1. monoclinic GaAl4P2Sb3 (Cm), (010) surface, 4.2 Å film: HSE03 (remark: doubtful: it includes the strain energy of another functional's geometry) surface energy 0.5 J/m2
2. monoclinic Tl2RuCl2Br4 (C2/m), (001) surface, 17.5 Å film: r2SCAN surface energy 0.1 J/m2
3. tetragonal Mg5IrPd4 (P4/mmm), (110) surface, 9.0 Å film: PET-OMAD-S (machine-learned potential) surface energy 1.3 J/m2
4. RbLiCdS2 (C2/m), (010) surface, 4.2 Å film: PET-OMAD-S (machine-learned potential) surface energy 0.4 J/m2